Mn4CoIrSi2 (P-4m2) was studied in r²SCAN, where its states at the Fermi level equals 0.56 per eV per atom.

NaGdRhH₆ (F4̄3m) was studied in r²SCAN, where its states at the Fermi level equals 0.18 per eV per atom.

Rh₂Ir₃S₈ (C2/m) was studied in r²SCAN, where its states at the Fermi level equals 0.47 per eV per atom.

Within r²SCAN, Ti₂MnCoPt₂Ga₂ (P4̄m2) is found to have a states at the Fermi level of 0.67 per eV per atom.

SrCu2In (R-3m) was studied in r²SCAN, where its states at the Fermi level equals 0.49 per eV per atom.

Within r²SCAN, CeCoSnH₂ (P6₃/mmc) is found to have a states at the Fermi level of 0.74 per eV per atom.

Within r²SCAN+rVV10, BiGe₂Te₄ (Cmcm) is found to have a states at the Fermi level of 0.56 per eV per atom.

Within r²SCAN, Ca3Ga3Ge2 (Cmcm) is found to have a states at the Fermi level of 0.29 per eV per atom.

Within r²SCAN, Y₂ScRh₃ (P4/mmm) is found to have a states at the Fermi level of 0.39 per eV per atom.

Within r²SCAN, ScGe (Cmcm) is found to have a states at the Fermi level of 0.53 per eV per atom.

Within r²SCAN, La₃Rh₂IrSn₃ (P6̄2m) is found to have a states at the Fermi level of 0.79 per eV per atom.

Ba₃Bi₂ThO₉ (P3̄m1) was studied in r²SCAN, where its states at the Fermi level equals 0.026 per eV per atom.

Within r²SCAN, Os₂Al₃ (I4/mmm) is found to have a states at the Fermi level of 0.29 per eV per atom.

Tm₂FeC₄ (Ibam) was studied in r²SCAN, where its states at the Fermi level equals 0.020 per eV per atom.

Within r²SCAN, Ni₆PdCu₅ (Immm) is found to have a states at the Fermi level of 0.98 per eV per atom.

Within r²SCAN, LuCoGe (Pnma) is found to have a states at the Fermi level of 0.36 per eV per atom.

Within r²SCAN, Ca₂Ir₄Ga₃Al (P4̄m2) is found to have a states at the Fermi level of 0.33 per eV per atom.

Within r²SCAN, TiVGeC (P63mc) is found to have a states at the Fermi level of 0.43 per eV per atom.

Within r²SCAN, LaPdAu3 (P21/m) is found to have a states at the Fermi level of 0.36 per eV per atom.

Within r²SCAN, Sc4HfAl5 (P4/mmm) is found to have a states at the Fermi level of 0.59 per eV per atom.

Cu₆AlSn (P6̄m2) was studied in r²SCAN, where its states at the Fermi level equals 0.29 per eV per atom.

HfNiRhAl (F-43m) was studied in r²SCAN, where its states at the Fermi level equals 0.31 per eV per atom.

Within r²SCAN, Re₃N (P6̄m2) is found to have a states at the Fermi level of 0.42 per eV per atom.

Mg3Zn2Ga (Cmmm) was studied in r²SCAN, where its states at the Fermi level equals 0.32 per eV per atom.

Within r²SCAN, Sr₃Pd₃Zn (Cmcm) is found to have a states at the Fermi level of 0.42 per eV per atom.

Within r²SCAN, RhAu₂Zn₂ (Cmmm) is found to have a states at the Fermi level of 0.23 per eV per atom.

LaRhAs (P63/mmc) was studied in r²SCAN, where its states at the Fermi level equals 0.79 per eV per atom.

AgGa6Sn (P-1) was studied in r²SCAN, where its states at the Fermi level equals 0.36 per eV per atom.

Within r²SCAN, Ti₄Ga₃ (P6/mmm) is found to have a states at the Fermi level of 0.38 per eV per atom.

Ti3Pd2Cu (Cmmm) was studied in r²SCAN, where its states at the Fermi level equals 0.77 per eV per atom.

Within r²SCAN, Sr₂Pt₆BAs (I4mm) is found to have a states at the Fermi level of 0.17 per eV per atom.

Y2Cu2Si (C2/c) was studied in r²SCAN, where its states at the Fermi level equals 0.59 per eV per atom.